First-principles data

ωB97M-V//r²SCAN+rVV10 run on bare bixbyite In₂O₃(111) surface, ligand transfer O* + COF2 → O-COF* + F*, which hands F to a top In atom (originally bonded to 5 O), 1.78 nm² cell (remark: not checked against measurements; a barrierless path may exist; a higher saddle may lie on the way; the saddle covers only a later part of the step; the saddle covers only part of the step) finished: reverse activation energy = 0.04 eV
RPBE//r²SCAN+rVV10 run on otherwise adsorbate-free Si₀.₅Ge₀.₅(001) 2×1 surface, epitaxially strained to Si (−2.0%), reaction CH2* → CH* + H* (decomposition of an adsorbed fragment; the group's H moves to a surface Ge atom that is bonded to its site) bridging neighbouring atoms of two dimers in one row (Si and Si), 2.36 nm² cell (remark: r2SCAN+rVV10 missed its lab check on barriers; a state with two lone dangling bonds may have a lower, spin-polarized form; may include a dimer's change of tilt; one random arrangement of the alloy; other bonds change too; the path was followed in a higher electronic state) finished: reverse activation energy = 1.14 eV
r²SCAN+rVV10 run on O vacancy near the amorphous SiO₂/β-Ga₂O₃(-201) interface, 6.1 Å into the β-Ga2O3 from interface 1, total charge 0, reaction: the O vacancy + H2 → 2 H on its cations (remark: one path at one site in one model; the H2 is bound to the site; not checked against measurements) finished: reverse activation energy = 1.62 eV
DFT (r2SCAN) run on O vacancy close to the Al₀.₂₅Ga₀.₇₅N(0001)/Al₂O₃ interface, 2.7 Å into the amorphous Al2O3 from interface 1, the Ga face, (0001), of Al0.25Ga0.75N against Al2O3, total charge +2, reaction: H in the O vacancy + H on a nearby anion → the vacancy + H2 (remark: one path at one site in one model; the products have a lower arrangement; not checked against measurements) finished: reverse activation energy = 0.57 eV, energy of reaction (final minus initial state) = 0.52 eV
RPBE//r²SCAN+rVV10 run on bare monoclinic ZrO2(001), etch step *OH + *OH → *O + H2O(g) (H2O forming from OH and a neighbouring OH; once the site has reacted with 2 HCl), 1.07 nm² cell (remark: not checked against measurements; the initial surface may have a lower form; the product is barely a minimum; the surface is metastable, as it has a lower form) finished: reverse activation barrier with respect to the adsorbed final state = 0.04 eV
r²SCAN+rVV10 run on Ge(001)-(2×1), bare except at the reaction site, reaction BCl2* → BCl* + Cl* (decomposition of an adsorbed fragment; the group's Cl moves to a surface Ge atom that is three or more bonds from its site, and its B atom bonds to a surface Ge atom that is bonded to its site) at neighbouring atoms of two dimers in one row (Ge-BCl2 and Ge-Cl), 2.56 nm² cell (remark: this method missed its lab check on barriers; other bonds change too) finished: reverse activation energy = 0.71 eV
rev-vdW-DF2//r²SCAN+rVV10 run on 4H-SiC(000-1) with a monolayer of H (one on each outermost C atom), etch step (*Si)CH3 + *Si-H → *Si-*Si + CH4(g) (CH4 leaving, with a neighbour's H; once the site has reacted with 2 H2), 0.98 nm² cell (remark: r2SCAN+rVV10 missed its lab check on barriers; may include the relief of strain in an etched pit; on the hexagonally stacked one of this polytype's two terraces; other bonds change too) finished: reverse activation barrier with respect to the adsorbed final state = 2.31 eV
ωB97M-V//r²SCAN+rVV10 run on α-cristobalite SiO₂(101) with 4.9 single Si-OH groups per nm², reaction O-H* + V(NEtMe)4 → O-V(NEtMe)3* + HNEtMe (first ligand exchange), 1.63 nm² cell (remark: r2SCAN+rVV10 missed its lab check on barriers; a barrierless path may exist; a higher saddle may lie on the way; other bonds change too; the saddle covers only a later part of the step; the saddle covers only part of the step) finished: Eb,rev referenced to the adsorbed products = 0.80 eV